First-principles data

A H–Au defect pair (H_i–Au_Si) in elemental silicon (charge 0, spin 1, about Cs symmetry, nucleus: H with 1 Si at 1.69 Å and 1 Au at 1.71 Å, part of the defect, 1.71 Å from the atom with the most spin) was studied in DD-PBE0 on HSE06 geometries (remark: the ground state is unsure), where its isotropic ¹H hyperfine coupling a equals -10.3 MHz, its axial ¹H hyperfine coupling b (A∥ = a + 2b) equals 1.26 MHz and its net spin on the atom (in its Voronoi cell) equals 0.049 electrons.

Within PBEsol on HSE06 geometries, a H–H defect pair (H_i–H_i) in 4H-carborundum (P63mc, No. 186) (4H polytype, charge -1, spin 1/2, about C1 symmetry, nucleus: H with 4 Si at 1.79 to 1.83 Å, part of the defect, 3.81 Å from the atom with the most spin) (remark: this charge is never the stable one) is found to have an isotropic ¹H hyperfine coupling a of 41.4 MHz, an axial ¹H hyperfine coupling b (A∥ = a + 2b) of 0.99 MHz and a net spin on the atom (in its Voronoi cell) of 0.020 electrons.

Within HSE06, a H–vacancy defect pair (H_i–V_C) in diamond (carbon) (charge -2, spin 1/2, about Cs symmetry, nucleus: H with 1 C at 1.10 Å, part of the defect, 1.96 Å from the atom with the most spin) is found to have an isotropic ¹H hyperfine coupling a of 0.73 MHz, an axial ¹H hyperfine coupling b (A∥ = a + 2b) of -7.24 MHz, a net spin on the atom (in its Voronoi cell) of 0.045 electrons and a net p spin on the atom (in its PAW sphere) of 0.001 electrons.

Within HSE06, a H–Si defect pair (H_i–Si_N) in β-trisilicon tetranitride (charge -1, spin 1/2, on the N site with 3 Si at a mean 1.74 Å, about C1 symmetry, nucleus: H with 1 Si at 1.57 Å, part of the defect, 1.57 Å from the atom with the most spin) (remark: this charge is never the stable one) is found to have an isotropic ¹H hyperfine coupling a of 345 MHz, an axial ¹H hyperfine coupling b (A∥ = a + 2b) of 1.09 MHz, a net spin on the atom (in its Voronoi cell) of 0.207 electrons, a net s spin on the atom (in its PAW sphere) of 0.089 electrons and a net p spin on the atom (in its PAW sphere) of -0.001 electrons.

Within r2SCAN on HSE06 geometries, F on O's site next to interstitial H in Si2N2O (Cmc21) (charge -1, spin 1/2, about Cs symmetry, nucleus: H with 2 Si at 1.76 to 1.77 Å, part of the defect, 1.76 Å from the atom with the most spin) (remark: this charge is never the stable one) is found to have an isotropic ¹H hyperfine coupling a of 272 MHz, an axial ¹H hyperfine coupling b (A∥ = a + 2b) of 3.35 MHz and a net spin on the atom (in its Voronoi cell) of 0.187 electrons.

A H–F defect pair (H_i–F_i) in alpha-quartz silicon(IV) oxide (P3221, No. 154) (charge +1, spin 1/2, about C1 symmetry, nucleus: H with 1 O at 1.01 Å, part of the defect, 4.11 Å from the atom with the most spin) was studied in PBEsol on HSE06 geometries (remark: HSE06, which gave the structure, may spread the hole too far), where its isotropic ¹H hyperfine coupling a equals 1.83 MHz, its axial ¹H hyperfine coupling b (A∥ = a + 2b) equals 1.08 MHz and its net spin on the atom (in its Voronoi cell) equals 0.001 electrons.

A H–H defect pair (H_i–H_i) in m-zirconium(IV) oxide (charge +1, spin 1/2, about C1 symmetry, nucleus: H with 1 O at 0.98 Å and 1 Zr at 2.39 Å, part of the defect, 3.12 Å from the atom with the most spin) was studied in HSE06 (remark: this charge is never the stable one), where its isotropic ¹H hyperfine coupling a equals 0.45 MHz, its axial ¹H hyperfine coupling b (A∥ = a + 2b) equals 1.35 MHz and its net spin on the atom (in its Voronoi cell) equals 0.004 electrons.

N on O's site next to interstitial H in bixbyite In2O3 (Ia-3) (charge +1, spin 1/2, about C1 symmetry, nucleus: H with 1 O at 0.98 Å, part of the defect, 3.83 Å from the atom with the most spin) was studied in DD-PBE0 on HSE06 geometries (remark: this charge is never the stable one), where its isotropic ¹H hyperfine coupling a equals -0.53 MHz, its axial ¹H hyperfine coupling b (A∥ = a + 2b) equals 1.11 MHz and its net spin on the atom (in its Voronoi cell) equals 0.000 electrons.